{"compound": "monoclinic hafnium(IV) oxide", "system": "Nb_{Hf}–Sr_{Hf} center, charge -2, spin 1/2, about C1 symmetry, nucleus: Hf with 7 O at 2.05 to 2.24 Å, 3.39 Å from the atom with the most spin", "method": "DD-PBE0 on HSE06 geometries", "remark": "hardly checked against measurements for such a metal; the isotropic part lacks core polarization", "isotropic component of the ¹⁷⁷Hf hyperfine tensor [MHz]": 15.7, "¹⁷⁷Hf dipolar HFC A_dip (A∥ = A_iso + 2A_dip) [MHz]": 0.33}